| formula | space group | system | method | remark | result | measured |
|---|---|---|---|---|---|---|
| PtRuMo₂Si₂ | Pmc2₁ | superlattice with 1/1 periodicity | HSE06 hybrid DFT | - | formation enthalpy -0.5 eV per atom | - |
| Mg₄Ca₂Se₃S₃ | P2/c | superlattice with 2/2 periodicity | DD-RSH-CAM | doubtful: the k-mesh, or the interpolation on it, may be too coarse | theoretical electronic band gap 3.9 eV | - |
| InTlHf₂Sc₄ | P4/mmm | superlattice with 3/3 periodicity | HSE06 hybrid DFT | - | theoretical electronic band gap 0.0 eV | - |
| ZnCo₄Hf | F4̄3m | - | r2SCAN meta-GGA | doubtful | total magnetic moment per atom 0.9 μB/atom | - |
| Zn₂C | Fm3̄m | - | SevenNet-l3i5 (machine-learned potential) | - | polycrystalline shear modulus in the Voigt-Reuss-Hill approximation 66.35 GPa; isotropic Young's modulus in the Voigt–Reuss–Hill (VRH) scheme 171.5 GPa; single-crystal elastic constant C11 240.1 GPa; single-crystal elastic constant C12 86.70 GPa; single-crystal elastic constant C44 60.23 GPa; Poisson's ratio ν_H in the Hill approximation 0.293 | - |
| WMoB₂O₈ | P4̄ | superlattice with 1/1 periodicity | OFR2 | doubtful: the cell isn't fully relaxed | total magnetic moment per atom 0.2 μB/atom | - |
| Cu₂SrBaSi₄ | Amm2 | superlattice with 1/1 periodicity | DFT-LDA | - | density of electronic states g(E) within roughly 0.4 eV on either side of the Fermi level 0.397 states/eV per atom | - |
| GaAlCu₂O₄ | P3̄m1 | superlattice with 1/1 periodicity | r2SCAN meta-GGA | - | CBM effective mass 0.57 m_0 | - |
| SrPdAu4 | P-6m2 | - | PET-MAD-S 1.6 (machine-learned potential) | - | V/N 21 Å3/atom | - |
| InAg₂ | Cmcm | - | HSEsol | - | theoretical electronic band gap 0.0 eV | - |
| Rh₂CaSrO₂ | P4̄m2 | superlattice with 1/1 periodicity | SevenNet-l3i5 (machine-learned potential) | - | maximum zone-centre vibrational frequency of the computational cell 646.2 cm^-1 | - |
| AgLi₂Sb | F4̄3m | - | PET-MAD-S 1.6 (machine-learned potential) | - | formation enthalpy -0.5 eV per atom | - |
| Al₂Cu₂Co | Imm2 | - | r2SCAN meta-GGA | - | V/N 12 Å3/atom | - |
| BiHfTe | - | two-dimensional (2D) nanosheet, bilayer, parallel stacking, Te over Te | SG4 | - | theoretical electronic band gap 0.0 eV | - |
| Sn₂Ir₂Mg | Pmmn | - | DFT (PBEsol) | - | density of electronic states g(E) within roughly 0.4 eV on either side of the Fermi level 0.405 states/eV per atom | - |
| Y₂SrSe₄ | P2/m | - | r2SCAN meta-GGA | - | CBM effective mass 0.44 m_0 | - |
| TiCr₂Te₂Se₂ | P2₁/m | superlattice with 2/2 periodicity | vdW-DF2 | - | total magnetic moment per atom 1.1 μB/atom | - |
| SnAu₃ | Imm2 | - | r2SCAN meta-GGA | - | calculated density 15.08 g/cm3; mean NN distance 2.790 Å; lattice parameter a 3.571 Å; unit cell dimension b 9.115 Å; cell parameter along the c axis 4.801 Å; mean separation ⟨d⟩ between gold and its 12 closest neighbors 3.058 Å | - |
| HgAuAgLi₂Hf | Pm | superlattice with 1/1 periodicity | r²SCAN+SOC | doubtful: it includes the strain energy of another functional's geometry | formation enthalpy -0.2 eV per atom | - |
| NbTaTi₂ | P2₁/m | superlattice with 2/2 periodicity | r2SCAN meta-GGA | - | density of electronic states g(E) within roughly 0.4 eV on either side of the Fermi level 1.356 states/eV per atom | - |
| PbMgLa₂ | Fm3̄m | - | HSE06 hybrid DFT | doubtful: the average over energy may be far from the value at the Fermi level itself, and can even change the other way | density of electronic states g(E) within roughly 0.4 eV on either side of the Fermi level 0.629 states/eV per atom | - |
| AlMo₂N | P6̄m2 | - | SCAN | - | density of electronic states g(E) within roughly 0.4 eV on either side of the Fermi level 0.624 states/eV per atom | - |
| NaLiSc2S4 | P3m1 | 2 + 2 superlattice | revM11 | - | theoretical electronic band gap 7.6 eV | - |
| isoferroplatinum (Pt₃Fe) | - | - | DFT (PBEsol) | not the ground state | total magnetic moment per atom 1.1 μB/atom | Pt3Fe (disordered fcc, Fm-3m): saturation moment per atom 1 μB (disordered by cold working, low temperature) |